First-principles data

compound	symmetry	system	functional	result
AsPSb$_{2}$Sc$_{4}$	P2/m	-	HSE06	theoretical energy band gap 0.00 eV
Al$_{4}$As$_{4}$GaInSb$_{2}$	C2/m	-	PET-OMat-S (machine-learned potential)	minimum optical phonon frequency ω$_{min}$ at the Γ point (imaginary modes negative) -50.33 1/cm
Co2IrNi2Al5	Amm2	-	MS1	electronic DOS in a window of about ±0.2 eV centered on the Fermi energy 0.468 states/eV per atom
GeHfO$_{8}$Si$_{2}$	P3	-0.8% (0001) biaxial strain	r2SCAN	cell length a 5.237 angstrom; unit cell dimension c 9.269 angstrom; mass per unit volume 3.283 g/cm^3; average nearest-neighbor distance 1.650 angstrom; d$_{min}$(Hf–first shell) 1.924 angstrom; longest Hf–neighbour distance in the first coordination sphere 1.937 angstrom
Cu$_{2}$S$_{2}$Se$_{2}$SiZn	P1	-	PBEsol	E$_{form}$ -0.49 eV/atom
InGa6As6Sb	R3m	at 4 GPa	SOGGA	atomic volume 22.8 Å^3/atom
Hf$_{4}$S$_{8}$Te$_{2}$Zr	C2/m	under an applied pressure of 2 GPa	rev-vdW-DF2	electronic DOS in a window of about ±0.4 eV centered on the Fermi energy 0.206 states/eV per atom
BaCaP	P4/nmm	-	PBEsol+D3(BJ)	atomic volume 27.1 Å^3/atom
AlBNP	P3m1	-	rVV10	E$_{form}$ -0.31 eV/atom
PtSnSe$_{3}$ (platinum tin selenide)	C2/m	-	r2SCAN+rVV10	avg. NN distance at the Pt site (4 neighbors) 2.462 angstrom
Be$_{2}$Zn$_{3}$S$_{5}$ (beryllium zinc sulfide)	R3m	lattice fixed to that of Be$_{2}$Zn$_{3}$Se$_{5}$	MN12-SX	theoretical energy band gap 3.09 eV
Ga3Se2S	P3m1	-	rev-vdW-DF2	theoretical direct band gap 0.743 eV